At the r2SCAN level, Ba4Tm6O13 (Iba2) shows a shear modulus μ of 55 GPa and a modulus of elasticity in tension of 141 GPa. At the r2SCAN level, Ag2FeSnSe4 (I-42m) shows a shear modulus μ of 15 GPa and a modulus of elasticity in tension of 41 GPa. At the r2SCAN level, AgS2 (Pa-3) shows a shear modulus μ of 21 GPa and a modulus of elasticity in tension of 57 GPa. At the r2SCAN+rVV10 level, CuTi4Se8 (C2/m) shows a shear modulus μ of 35 GPa and a modulus of elasticity in tension of 87 GPa. According to r2SCAN, Sr3GaN3 (P63/m) has a shear modulus μ of 41 GPa and a modulus of elasticity in tension of 103 GPa. According to r2SCAN, Co3Al2Si (P-3m1) has a shear modulus μ of 120 GPa and a modulus of elasticity in tension of 301 GPa. At the r2SCAN+rVV10 level, Ag2PbF8 (C2/m) shows a shear modulus μ of 10 GPa and a modulus of elasticity in tension of 28 GPa. According to PBEsol, Y3Co2Ge3 (Cmcm) has a shear modulus μ of 55 GPa and a modulus of elasticity in tension of 140 GPa. According to r2SCAN, MgNi4As2 (P42/mnm) has a shear modulus μ of 43 GPa and a modulus of elasticity in tension of 119 GPa. According to r2SCAN+U, TiV15O24 (P1) has a shear modulus μ of 92 GPa and a modulus of elasticity in tension of 243 GPa. According to r2SCAN, CuMnBr4 (I-4) has a shear modulus μ of 5 GPa and a modulus of elasticity in tension of 12 GPa. According to r2SCAN+rVV10, ordered Mg0.5Zn0.5Se (Pmn21) has a shear modulus μ of 22 GPa and a modulus of elasticity in tension of 59 GPa.